First-principles data

Al0.5La0.5O1.29N0.14/GaN interface / r2SCAN with hybrid band edges (remark: a learned potential made the glass; this method failed a lab check: barrier for electrons) / conduction band offset (Al0.5La0.5O1.29N0.14 relative to GaN) 2.15 eV